Simulation summary

[r2SCAN ΔSCF] beta-Si3N4, C_N-B_Si complex, charge 0, on the N site with 3 Si at 1.73 Å, atom: C with 1 B at 1.75 Å, 1 N at 1.87 Å and 2 Si at 1.89 Å, part of the defect (remark: such values missed their lab check): C 1s core-level binding energy shift relative to substitutional C on the Si site in charge state 0 = -5.17 eV, C 1s BE shift due to initial-state effects, relative to the C-on-Si defect at q = 0 = -4.74 eV, core-hole screening contribution to the C 1s binding-energy shift with respect to substitutional C_Si with charge 0 = -0.43 eV